## short-circuited RuAl(110)/HfO₂(001)/RuAl(110) capacitor with a ferroelectric Pca2_1 film, 8 cation planes thick, CsCl-type RuAl strained to fit the film, abrupt single-domain model, polarization counted from cubic fluorite, polarized from bottom to top, with one O moved from the film's outermost layer into the electrode at the top interface, one per 79 Å², neutral cell, planes counted from the interface that the polarization points away from
r2SCAN+rVV10 results
remark: not checked against measurements
out-of-plane polar cation–anion displacement in cation layer 2: 0.29 angstrom
out-of-plane polar cation–anion displacement in cation layer 3: 0.30 angstrom
out-of-plane polar cation–anion displacement in cation layer 4: 0.30 angstrom
out-of-plane polar cation–anion displacement in cation layer 5: 0.31 angstrom
out-of-plane polar cation–anion displacement in cation layer 6: 0.31 angstrom
out-of-plane polar cation–anion displacement in cation layer 7: 0.32 angstrom

## a shorted capacitor of polar (Pca21) ZrO2 (001) between Ru(0001) electrodes, 8 cation planes thick, hcp Ru strained to fit the film, abrupt single-domain model, polarization counted from cubic fluorite, polarized from bottom to top, with one O moved from the film's outermost layer into the electrode at the top interface, one per 80 Å², neutral cell, planes counted from the interface that the polarization points away from
r2SCAN+rVV10 results
remark: not checked against measurements; the electrode is strained by up to 5.5%
out-of-plane polar cation–anion displacement in cation layer 2: 0.29 angstrom
out-of-plane polar cation–anion displacement in cation layer 3: 0.30 angstrom
out-of-plane polar cation–anion displacement in cation layer 4: 0.30 angstrom
out-of-plane polar cation–anion displacement in cation layer 5: 0.31 angstrom
out-of-plane polar cation–anion displacement in cation layer 6: 0.31 angstrom
out-of-plane polar cation–anion displacement in cation layer 7: 0.33 angstrom

## short-circuited RuO₂(100)/Hf₀.₅Zr₀.₅O₂(001)/RuO₂(100) capacitor with a polar Pca2_1 film and O-terminated electrodes, 8 cation planes thick, ordered alloy, rutile RuO2 strained to fit the film, abrupt single-domain model, polarization counted from cubic fluorite, with 1/2 O added and 1/2 H added for each outermost cation at its top interface, polarized toward the top interface, planes counted from the interface that the polarization points away from
r2SCAN+rVV10 results
remark: not checked against measurements
out-of-plane polar cation–anion displacement in cation layer 2: 0.28 angstrom
out-of-plane polar cation–anion displacement in cation layer 3: 0.30 angstrom
out-of-plane polar cation–anion displacement in cation layer 4: 0.31 angstrom
out-of-plane polar cation–anion displacement in cation layer 5: 0.32 angstrom
out-of-plane polar cation–anion displacement in cation layer 6: 0.32 angstrom
out-of-plane polar cation–anion displacement in cation layer 7: 0.30 angstrom

## short-circuited IrAl(110)/Hf₀.₅Zr₀.₅O₂(001)/IrAl(110) capacitor with a ferroelectric Pca2_1 film, 8 cation planes thick, ordered alloy, CsCl-type IrAl strained to fit the film, abrupt single-domain model, polarization counted from cubic fluorite, polarized from bottom to top, with one O moved from the film's outermost layer into the electrode at the top interface, one per 79 Å², neutral cell, planes counted from the interface that the polarization points away from
r2SCAN+rVV10 results
remark: not checked against measurements; an electrode reconstructed; the defect may be spread over several sites
out-of-plane polar cation–anion displacement in cation layer 2: 0.27 angstrom
out-of-plane polar cation–anion displacement in cation layer 3: 0.29 angstrom
out-of-plane polar cation–anion displacement in cation layer 4: 0.29 angstrom
out-of-plane polar cation–anion displacement in cation layer 5: 0.30 angstrom
out-of-plane polar cation–anion displacement in cation layer 6: 0.30 angstrom
out-of-plane polar cation–anion displacement in cation layer 7: 0.30 angstrom